Compound & Symmetry & Functional & Calculated minimum direct band gap [eV] \\
\hline
TlInCdGeTe4 & I222 & B3LYP+SOC & 0.902 \\